First-principles data

formula & system & method & remark & log10 θ$_{mol}$,eq (fractional, non-reactive) at 250 °C \\
\hline
amorphous SiO$_2$ with 4.1 OH/nm² & tricarbonyl(trimethylenemethane)ruthenium adsorbed on a full inhibitor layer of 1,3-dimethylimidazol-2-ylidene (bound by IMe + H* → C5H9N2*; 0.7 per nm²), 1.45 nm² cell, gas at 10 Pa & transition-state theory on r2SCAN+rVV10 & not checked against measurements; one patch of a glass that a learned potential made; the slab has a lower form; with estimated vibrations & -7.6 \\